First-principles data

Task: estimate the DFT-r2SCAN result for Mn2Be17 (C2/m).
Answer: largest atomic moment 3.07 μB, magnetisation 0.38 T, size of the spin polarisation at Fermi level 19 % and lead of parallel spins over the best other order 55 meV per magnetic atom

Task: estimate the DFT-r2SCAN result for rhombohedral FeKO3 (R-3).
Answer: net magnetic moment 0.00 μB per atom

Task: estimate the r2SCAN+rVV10 result for CsInBr4 (P4/n).
Answer: calculated band gap 3.27 eV

Q: What does r2SCAN+U give for monoclinic Cr3Mn3O8 (C2/m)?
A: The net magnetic moment is 0.21 μB per atom.

Q: What does r2SCAN+rVV10 give for LaSeBr (P21/c)?
A: The density is 5.15 g/cm³, the energy above competing phases is 17 meV/atom and the cohesive energy is 5.12 eV/atom.

Q: What does DFT-PBE give for MgFeTi2O6 (R3)?
A: The volume is 10.6 Å³ per atom.

Task: estimate the r2SCAN+rVV10 result for orthorhombic BaHfSe3 (Pnma).
Answer: density 6.79 g/cm³, energy above competing phases -33 meV/atom and cohesive energy 5.35 eV/atom

Task: estimate the r2SCAN fit to orders result for tetragonal VOF (vanadium(III) oxyfluoride) (P41212) (transition: Curie).
Answer: Curie-Weiss temperature by the fit to orders 285 K, magnon bandwidth by the fit to orders 126 meV and spin-wave stiffness by the fit to orders 132 meV Å²
Experiment gives VOF (rutile, P42/mnm) a Curie-Weiss temperature of -10 K.

Q: What does DFT-r2SCAN give for triclinic rubidium niobate?
A: The density is 4.30 g/cm³ and the cohesive energy is 5.87 eV/atom.

Q: What does PBE+U give for monoclinic Mg3Mn2O6V (C2/m)?
A: The largest atomic moment is 4.24 μB, the magnetisation is 0.00 T and the lead of parallel spins over the best other order is -113 meV per magnetic atom.

Q: What does r2SCAN+rVV10 give for orthorhombic NdSb2Sn2 (Fmmm)?
A: The volume is 28.8 Å³ per atom.

Task: estimate the DFT-r2SCAN result for HfMoP (P-62m) (no spin).
Answer: volume 15.6 Å³ per atom

Task: estimate the DFT-r2SCAN result for trigonal FeIrMnO6 (P-31c) (remark: the magnetic order is undecided).
Answer: net magnetic moment 0.67 μB per atom

Q: What does DFT-r2SCAN give for trigonal GaInNiS4 (P3m1)?
A: The net moment per magnetic atom with spins free to turn is 0.00 μB.

Task: estimate the DFT-PBE result for PdNpTe (P63/mmc).
Answer: density 11.09 g/cm³, energy above competing phases 152 meV/atom and states at Fermi level 0.68 per eV per atom

Q: What does DFT-r2SCAN give for KNpO3 (Pm-3m)?
A: The largest atomic moment is 1.83 μB and the magnetisation is 0.00 T.